DFT results

Crystal & Case & Functional & Remark & C_Q (e²qQ/h) of ¹¹⁵In [MHz] \\
\hline
amorphous mixed oxide of indium, gallium and zinc in the atomic proportions 4:1:1 & In atom (bonded to 5 O; 2.60 Å from the defect) at an O vacancy holding two H (charge +2; as one H on metal and a hydroxyl; the missing O was bonded to 3 In and 1 Zn; nearest metals Zn at 1.9 Å, In at 2.1 Å, In at 2.2 Å, In at 2.4 Å and In at 3.6 Å) & HSE06 on r2SCAN geometries & such values missed their lab check, which had only other elements; a learned potential made the glass & -215 \\